DFT-PBEsol run on CdHg2Zn2Se5 [R3m], (11-20) surface, 4.2 Å film finished: electron affinity χ = 3.94 eV
DFT-r2SCAN run on (010) CaCuBi surface [Pnma, no. 62], thickness t = 6.9 Å finished: electron affinity χ = 3.69 eV
DFT-r2SCAN run on Ga2Al3P5 [R3m], (11-20) surface, 3.9 Å film finished: electron affinity χ = 3.66 eV
DFT-HSE06 run on (110) In3NP2 surface [Cmc2_1, no. 36], thickness t = 11.5 Å finished: electron affinity χ = 4.15 eV
mBEEF run on (100) Sr2TeH2 surface [I4/mmm, no. 139], thickness t = 12.3 Å finished: electron affinity χ = 2.06 eV
DFT-r2SCAN run on (100) Rb2MgCl2I2 surface [I4/mmm, no. 139], thickness t = 12.7 Å finished: electron affinity χ = 1.68 eV
HSE12 run on (100) AgCd2GaS4 surface [I-42m, no. 121], thickness t = 14.4 Å finished: electron affinity χ = 4.76 eV
DFT-r2SCAN run on (100) In3Al2AsSb4 surface [C2, no. 5], thickness t = 14.9 Å finished: electron affinity χ = 4.00 eV
DFT-HSE06 run on Ga2STe2 [Imm2], (100) surface, 8.2 Å film finished: electron affinity χ = 3.68 eV
rev-vdW-DF2 run on Hf4S7Se [Cm, no. 8], 2D sheet, 1 layer thick finished: electron affinity χ = 5.25 eV
HISS run on NaO [Immm], (010) surface, 4.8 Å film finished: electron affinity χ = 1.37 eV
HSE06+D3(BJ) run on UO2F2 [R-3m, no. 166], 2D sheet, 4L finished: electron affinity χ = 5.26 eV